Computed values

Cu(100), with half a layer of Cl in fourfold hollows (c(2×2)), reaction SiMe3(NMe2) → C5H14NSi* + H* (by C-H scission, with the H going to the surface's Cl; SiMe3(NMe2) = (dimethylamino)trimethylsilane), lateral cell area 1.01 nm², under 10 Pa of gas / transition-state theory on rev-vdW-DF2//r2SCAN+rVV10 (remark: this method missed its lab check on sticking probabilities; a by-product's leaving isn't counted; the product can fall back, so it assumes a further step that takes 1 s; with estimated vibrations) / log10 of the net turnover frequency in s⁻¹ at 150 °C, neglecting competing reactions: -21.2 / log10 of the net turnover frequency in s⁻¹ at 250 °C, neglecting competing reactions: -19.8 / log10 of the net turnover frequency in s⁻¹ at 350 °C, neglecting competing reactions: -18.8 / log10 of the net turnover frequency in s⁻¹ at 450 °C, neglecting competing reactions: -18.1
W (110), bare, reaction [C2H3O2]* + HfCp2Me2 → Me* + [C2H3O2]Hf(C5H5)2Me* (HfCp2Me2 = bis(cyclopentadienyl)dimethylhafnium) at a full inhibitor layer of acetic acid (bound by AcOH → C2H3O2* + ½ H2; 7.4 per nm²), less one molecule per cell,, lateral cell area 1.48 nm², under 10 Pa of gas / transition-state theory on rev-vdW-DF2//r2SCAN+rVV10 (remark: not checked against measurements; from a constrained structure, not a true saddle; the final products' energy is unknown; with estimated vibrations) / log10 of the net turnover frequency in s⁻¹ at 150 °C, neglecting competing reactions: -46.4 / log10 of the net turnover frequency in s⁻¹ at 250 °C, neglecting competing reactions: -38.3 / log10 of the net turnover frequency in s⁻¹ at 350 °C, neglecting competing reactions: -32.8
Mo (110), bare, reaction [C4H9S]* + Mo(PhEt)2 → [C4H9S]Mo(PhEt)* + PhEt (Mo(PhEt)2 = bis(ethylbenzene)molybdenum) at a full inhibitor layer of butanethiol (bound by BuSH → C4H9S* + ½ H2; 5.9 per nm²), less one molecule per cell,, lateral cell area 1.54 nm², under 10 Pa of gas / transition-state theory on r2SCAN+rVV10 (remark: not checked against measurements; a structure isn't fully relaxed; from a constrained structure, not a true saddle; its electronic state is in doubt; the final products' energy is unknown; with estimated vibrations) / log10 of the net turnover frequency in s⁻¹ at 150 °C, neglecting competing reactions: -58.3 / log10 of the net turnover frequency in s⁻¹ at 250 °C, neglecting competing reactions: -47.6 / log10 of the net turnover frequency in s⁻¹ at 350 °C, neglecting competing reactions: -40.3
OH-terminated amorphous SiO2 (4.1 OH nm⁻²), reaction Mo(PhEt)2 → Mo(PhEt)* + PhEt (Mo(PhEt)2 = bis(ethylbenzene)molybdenum), lateral cell area 1.45 nm², under 10 Pa of gas / transition-state theory on rev-vdW-DF2//r2SCAN+rVV10 (remark: this method missed its lab check on sticking probabilities; a lower path may exist; from a constrained structure, not a true saddle; one patch of a glass that a learned potential made; the slab has a lower form; with estimated vibrations) / log10 of the net turnover frequency in s⁻¹ at 150 °C, neglecting competing reactions: -18.1 / log10 of the net turnover frequency in s⁻¹ at 250 °C, neglecting competing reactions: -14.8 / log10 of the net turnover frequency in s⁻¹ at 350 °C, neglecting competing reactions: -12.7 / log10 of the net turnover frequency in s⁻¹ at 450 °C, neglecting competing reactions: -11.2
amorphous Si3N4 surface with 4.3 NH2 nm⁻² and 4.3 NH nm⁻², reaction NH2* + BuSH → SBu* + NH3 (BuSH = butanethiol), lateral cell area 1.16 nm², under 10 Pa of gas / transition-state theory on optB88-vdW//r2SCAN+rVV10 (remark: r2SCAN+rVV10 missed its lab check on sticking probabilities; its edge-sharing tetrahedra may be unusually reactive; one patch of a glass that a learned potential made; the slab has a lower form) / log10 of the net turnover frequency in s⁻¹ at 150 °C, neglecting competing reactions: -5.0 / log10 of the net turnover frequency in s⁻¹ at 250 °C, neglecting competing reactions: -4.3 / log10 of the net turnover frequency in s⁻¹ at 350 °C, neglecting competing reactions: -3.9 / log10 of the net turnover frequency in s⁻¹ at 450 °C, neglecting competing reactions: -3.6
OH-terminated amorphous Al2O3 (7.2 OH nm⁻²), reaction [C2H3O2]* + AlMe3 → Me* + [C2H3O2]AlMe2* (AlMe3 = trimethylaluminium) at a full inhibitor layer of acetic acid (bound by AcOH + OH* → C2H3O2* + H2O; 5.4 per nm²), lateral cell area 1.11 nm², under 10 Pa of gas / transition-state theory on ωB97M-V//r2SCAN+rVV10 (remark: not checked against measurements; from a constrained structure, not a true saddle; one patch of a glass that a learned potential made; the product can fall back, so it assumes a further step that takes 1 s; the reference layer relaxed to a lower form; the slab has a lower form; with estimated vibrations) / log10 of the net turnover frequency in s⁻¹ at 150 °C, neglecting competing reactions: -18.4 / log10 of the net turnover frequency in s⁻¹ at 250 °C, neglecting competing reactions: -16.7 / log10 of the net turnover frequency in s⁻¹ at 350 °C, neglecting competing reactions: -16.3
bare TiN(100), reaction Ru(EtCp)(dmpd) → Ru(dmpd)* + EtCp* (Ru(EtCp)(dmpd) = (2,4-dimethylpentadienyl)(ethylcyclopentadienyl)ruthenium) at a full inhibitor layer of butanethiol (bound by BuSH → C4H9S* + ½ H2; 5.6 per nm²), 1.78 nm² cell, gas at 10 Pa / transition-state theory on rev-vdW-DF2//r2SCAN+rVV10 (remark: not checked against measurements; a structure isn't fully relaxed; a surface atom is drawn up, over an unknown barrier; from a constrained structure, not a true saddle; its electronic state is in doubt; the final products' energy is unknown; the inhibitors move aside, over an unknown barrier; the reference layer relaxed to a lower form; with estimated vibrations) / log10 of the net turnover frequency in s⁻¹ at 150 °C, neglecting competing reactions: -91.9 / log10 of the net turnover frequency in s⁻¹ at 250 °C, neglecting competing reactions: -74.6 / log10 of the net turnover frequency in s⁻¹ at 350 °C, neglecting competing reactions: -62.8
amorphous HfO2 with 6.7 OH per nm², reaction O-H* + Ru(tmm)(CO)3 → O-Ru(CO)3(tmm·H)* (Ru(tmm)(CO)3 = tricarbonyl(trimethylenemethane)ruthenium) at a full inhibitor layer of (dimethylamino)trimethylsilane (bound by SiMe3(NMe2) + H* → SiC3H9* + C2H7N; 2.5 per nm²), less one molecule per cell,, 1.19 nm² cell, gas at 10 Pa / transition-state theory on optB88-vdW//r2SCAN+rVV10 (remark: not checked against measurements; one patch of a glass that a learned potential made; the product can fall back, so it assumes a further step that takes 1 s; with estimated vibrations) / log10 of the net turnover frequency in s⁻¹ at 150 °C, neglecting competing reactions: -12.9 / log10 of the net turnover frequency in s⁻¹ at 250 °C, neglecting competing reactions: -12.0 / log10 of the net turnover frequency in s⁻¹ at 350 °C, neglecting competing reactions: -12.3
Ru (0001), bare, reaction Ru(PhEt)(Et-chd) → Ru(PhEt)* + Et-chd* (Ru(PhEt)(Et-chd) = (1-ethyl-1,4-cyclohexadiene)(ethylbenzene)ruthenium) at a full inhibitor layer of butanethiol (bound by BuSH → C4H9S* + ½ H2; 5.7 per nm²), less one molecule per cell,, lateral cell area 1.57 nm², under 10 Pa of gas / transition-state theory on r2SCAN+rVV10 (remark: not checked against measurements; from a constrained structure, not a true saddle; the final products' energy is unknown; with estimated vibrations) / log10 of the net turnover frequency in s⁻¹ at 150 °C, neglecting competing reactions: -50.9 / log10 of the net turnover frequency in s⁻¹ at 250 °C, neglecting competing reactions: -41.2 / log10 of the net turnover frequency in s⁻¹ at 350 °C, neglecting competing reactions: -34.6